Computed values

formula	symmetry	case	theory	remark	effective defect formation energy E_f,eff from the local Arrhenius slope of concentration at 300 °C, stoichiometric compound [eV]	effective formation energy at 300 °C with 0.2 at.% excess Mo [eV]	effective formation energy at 300 °C with 0.2 at.% excess Si [eV]
MoSi2	#139	molybdenum vacancy defect (v_Mo)	RPBE + dilute-defect thermodynamics	the same calculation in r2SCAN missed its lab check on diffusion in compounds; may not be converged with the cell's size	2.11	5.35	0.00